First-principles data

| formula | space group | case | theory | remark | result |
|---|---|---|---|---|---|
| B27-TiB | - | r2SCAN structure, axes b < c < a | HSE06 | - | ballistic conductance per unit area across the (001) plane 0.529 ×10¹⁵ S/m²; ballistic conductance per unit area across the (100) plane 0.480 ×10¹⁵ S/m²; ballistic conductance per unit area across the (010) plane 1.02 ×10¹⁵ S/m²; ballistic conductance per unit area across the (110) plane 0.939 ×10¹⁵ S/m²; ballistic conductance per unit area across the (101) plane 0.505 ×10¹⁵ S/m²; ballistic conductance per unit area across the (011) plane 0.893 ×10¹⁵ S/m² |
| orthorhombic PtSi | - | - | LAK | not checked against measurements; the lattice has imaginary phonons at 295 K in one or more functionals | ballistic conductance per unit area across the (001) plane 0.398 ×10¹⁵ S/m²; ballistic conductance per unit area across the (100) plane 0.460 ×10¹⁵ S/m²; ballistic conductance per unit area across the (010) plane 0.426 ×10¹⁵ S/m²; ballistic conductance per unit area across the (110) plane 0.436 ×10¹⁵ S/m²; ballistic conductance per unit area across the (101) plane 0.456 ×10¹⁵ S/m²; ballistic conductance per unit area across the (011) plane 0.435 ×10¹⁵ S/m² |
| Ge1 Ir1 Ti1 | Pnma, No. 62 | r2SCAN structure, axes b < a < c | r²SCAN + spin-orbit coupling | - | ballistic conductance per unit area across the (111) plane 0.394 ×10¹⁵ S/m² |
| Be2 Ta3 | P4/mbm, No. 127 | r2SCAN structure | r²SCAN | - | ballistic conductance per unit area across the (001) plane 0.947 ×10¹⁵ S/m²; ballistic conductance per unit area across the (100) plane 0.701 ×10¹⁵ S/m²; ballistic conductance per unit area across the (110) plane 0.664 ×10¹⁵ S/m²; ballistic conductance per unit area across the (101) plane 0.915 ×10¹⁵ S/m²; ballistic conductance per unit area across the (111) plane 0.881 ×10¹⁵ S/m² |